Formula, Space group, Case, Theory, Remark, Result
Ge2SSe, Pmn21, -, optB88-vdW, -, formation energy -0.4 eV/atom
YIn₂AlO₆, "R3, no. 146", -, HSEsol, -, computed widest gap near the Fermi level 4.112 eV; computed gap between filled and empty levels 4.112 eV
ordered Zr₀.₅Ti₀.₅Si₂, "Pmmn, no. 59", "(010) face, 5.4 Å slab", PBE+rVV10L, doubtful: it includes the strain energy of another functional's geometry, surface energy 1.9 J/m2
ordered In₀.₅Al₁.₅O₃, "R3̄, no. 148", "neutral native Al interstitial (Alᵢ), supercell of 30 atoms", PBEsol, doubtful, net spin moment of the cell 0.245 μB; largest spin moment on one atom 0.088 μB
CrOBr, Pmmn, -, PBE0, -, computed widest gap near the Fermi level 3.397 eV; computed gap between filled and empty levels 3.397 eV; largest spin moment on one atom 2.956 μB
Na5LiC6, Imm2, "(010) surface, 6.1 Å film", PET-OMat-S (machine-learned potential), -, surface energy 0.4 J/m2
Cs₂S₃, "Cmc2₁, no. 36", "(100) face, 3.9 Å slab", PBE, -, surface energy 0.2 J/m2
Zintl phase NaTl, -, "(001) face, 7.5 Å slab", PBEsol, -, computed band gap 0.0 eV